Calculated properties

Crystal & Space group & System & Theory & Remark & Result \\
\hline
diamond cubic silicon & - & $\mathrm{Tc_{i}}$ center, net spin 1 μB at charge 0 and 2 μB at charge -1 & HISS & this method missed its lab check & transition level ε(-1/0) measured from the VBM 1.23 eV; transition level ε(-1/0) measured down from the CBM 0.19 eV \\
cobalt & Fm-3m, cubic & free-standing 0.59 nm diameter [100] nanowire, 9 atoms per repeat & DFT-PBEsol & this method missed its lab check on elements' work functions & WF 4.30 eV \\